| formula | space group | case | method | remark | result |
|---|---|---|---|---|---|
| Cu2GeTe3 | Imm2 | - | PBEsol | - | near-Fermi-level density of states (DOS, window half-width ≈ 0.2 eV) 0.180 states/eV per atom |
| rhombohedral Ni3Ge2 | No. 166 | (10-11)-oriented surface, 8.3 Å thick film | LDA | - | near-Fermi-level density of states (DOS, window half-width ≈ 0.2 eV) 0.654 states/eV per atom |
| In8Al | - | (100) film, t ≈ 10 Å, outermost In atoms replaced with Ga | HSE06 | - | near-Fermi-level density of states (DOS, window half-width ≈ 0.2 eV) 0.394 states/eV per atom |
| CrB-type NbB | - | (100)-oriented surface, 6.6 Å thick film | r2SCAN | - | near-Fermi-level density of states (DOS, window half-width ≈ 0.2 eV) 0.640 states/eV per atom |
| rhombohedral Ga4AlN2As3 | No. 160 | - | BEEF-vdW | - | near-Fermi-level density of states (DOS, window half-width ≈ 0.2 eV) 0.073 states/eV per atom |
| TaCo2NiSi5 | P3m1 | - | HSE06 | - | near-Fermi-level density of states (DOS, window half-width ≈ 0.2 eV) 0.157 states/eV per atom |
| Co3NiCu2 | P-6m2 | (11-20) surface, 7.4 Å film | HSE06 | doubtful: the cells may be in different spin or electronic states, so their differences needn't come from the stated change | near-Fermi-level density of states (DOS, window half-width ≈ 0.2 eV) 0.247 states/eV per atom; near-EF spin polarization 7.95 % |
| Co2Ag2Cu | - | (001) film, ca. 11 Å thick, in the ordered crystal's own setting, outermost Ag sites occupied by Ru | r2SCAN | - | near-Fermi-level density of states (DOS, window half-width ≈ 0.2 eV) 0.764 states/eV per atom; near-EF spin polarization -48.12 %; max. atomic spin moment ms 1.973 Bohr magnetons |
| tetragonal CaMg4La5 | No. 123 | - | HSE06 | - | near-Fermi-level density of states (DOS, window half-width ≈ 0.2 eV) 0.869 states/eV per atom |
| SrMg2Zn2 | I4/mmm | (100) surface, 11.0 Å film | HSEsol | - | near-Fermi-level density of states (DOS, window half-width ≈ 0.2 eV) 0.490 states/eV per atom |
| rhombohedral In4AlN2As3 | No. 160 | - | PBEsol | - | near-Fermi-level density of states (DOS, window half-width ≈ 0.2 eV) 0.144 states/eV per atom; Hill-averaged shear modulus GH 28.26 GPa; polycrystalline Young's modulus (Hill) 75.30 GPa; C11 113.9 GPa; C12 51.50 GPa; C13 48.89 GPa |
| orthorhombic Pd2Ge3 | No. 62 | (001)-oriented surface, 9.5 Å thick film | optPBE-vdW | - | near-Fermi-level density of states (DOS, window half-width ≈ 0.2 eV) 0.353 states/eV per atom |
| Co | - | (0001) film, thickness ≈ 10 Å | r2SCAN | - | near-Fermi-level density of states (DOS, window half-width ≈ 0.2 eV) 0.798 states/eV per atom; near-EF spin polarization -67.69 %; max. atomic spin moment ms 1.968 Bohr magnetons |
| monoclinic Mo2ReS4Se2 | No. 8 | - | MS0 | - | near-Fermi-level density of states (DOS, window half-width ≈ 0.2 eV) 0.571 states/eV per atom |
| monoclinic Sc3Ir2Ga4 | No. 12 | (110)-oriented surface, 7.8 Å thick film | r2SCAN | - | near-Fermi-level density of states (DOS, window half-width ≈ 0.2 eV) 0.613 states/eV per atom |
| CaCo2P2 | - | (100) film, about 8 Å thick (on the ordered crystal's own axes), with Mg for the outermost Ca | HSE06 | - | near-Fermi-level density of states (DOS, window half-width ≈ 0.2 eV) 0.403 states/eV per atom |
| monoclinic NbWMoSe6 | No. 8 | sheet, 2 layers thick | rev-vdW-DF2 | doubtful: the average over energy may be far from the value at the Fermi level itself, and can even change the other way | near-Fermi-level density of states (DOS, window half-width ≈ 0.2 eV) 0.479 states/eV per atom |
| hexagonal Ba4PdCuZn2 | No. 187 | (11-20)-oriented surface, 8.9 Å thick film | r2SCAN | doubtful | near-Fermi-level density of states (DOS, window half-width ≈ 0.2 eV) 0.802 states/eV per atom |
| UBiTe | P4/nmm | (100) surface, 6.5 Å film | r2SCAN | - | near-Fermi-level density of states (DOS, window half-width ≈ 0.2 eV) 0.769 states/eV per atom; near-EF spin polarization 54.99 %; max. atomic spin moment ms 2.622 Bohr magnetons |
| hexagonal LuAgSn | No. 186 | (11-20)-oriented surface, 9.2 Å thick film | PBEsol | - | near-Fermi-level density of states (DOS, window half-width ≈ 0.2 eV) 0.340 states/eV per atom |
| tetragonal YFeCrSi2 | No. 119 | - | r2SCAN | - | near-Fermi-level density of states (DOS, window half-width ≈ 0.2 eV) 0.468 states/eV per atom; near-EF spin polarization -19.28 %; max. atomic spin moment ms 2.385 Bohr magnetons |
| tetragonal MoIr3Al2 | No. 123 | (110)-oriented surface, 10.2 Å thick film | LDA | - | near-Fermi-level density of states (DOS, window half-width ≈ 0.2 eV) 0.654 states/eV per atom |
| hexagonal CaNiSi2 | No. 194 | (11-20)-oriented surface, 5.8 Å thick film | rMS-RPBEl | doubtful | near-Fermi-level density of states (DOS, window half-width ≈ 0.2 eV) 0.590 states/eV per atom |
| monoclinic AuSb2S2 | No. 11 | sheet, 1 monolayer | r2SCAN+SOC | doubtful: the k-mesh, or the interpolation on it, may be too coarse | near-Fermi-level density of states (DOS, window half-width ≈ 0.2 eV) 0.210 states/eV per atom |
| cubic MoCoSi | No. 216 | (110)-oriented surface, 9.7 Å thick film | LDA | - | near-Fermi-level density of states (DOS, window half-width ≈ 0.2 eV) 0.738 states/eV per atom; max. atomic spin moment ms 0.003 Bohr magnetons |
| orthorhombic LaO3 | No. 63 | (100)-oriented surface, 10.1 Å thick film | PBEsol | - | near-Fermi-level density of states (DOS, window half-width ≈ 0.2 eV) 0.207 states/eV per atom |
| orthorhombic ZrNb2VN4 | No. 44 | - | optPBE-vdW | - | near-Fermi-level density of states (DOS, window half-width ≈ 0.2 eV) 0.434 states/eV per atom |
| orthorhombic MgAu6Zn5 | No. 71 | (001)-oriented surface, 13.1 Å thick film | r2SCAN | - | near-Fermi-level density of states (DOS, window half-width ≈ 0.2 eV) 0.262 states/eV per atom |
| rhombohedral Nb3WC4 | No. 166 | - | HSE06 | - | near-Fermi-level density of states (DOS, window half-width ≈ 0.2 eV) 0.301 states/eV per atom |
| tetragonal Zr4CoPt | No. 97 | (100)-oriented surface, 9.7 Å thick film | r2SCAN+rVV10 | - | near-Fermi-level density of states (DOS, window half-width ≈ 0.2 eV) 1.141 states/eV per atom |
| tetragonal Pt2NiCu3 | No. 141 | (001)-oriented surface, 11.0 Å thick film | HSE06 | - | near-Fermi-level density of states (DOS, window half-width ≈ 0.2 eV) 0.491 states/eV per atom |
| rhombohedral Mn3Fe2Co2 | No. 166 | - | vdW-DF3-opt1 | - | near-Fermi-level density of states (DOS, window half-width ≈ 0.2 eV) 1.563 states/eV per atom |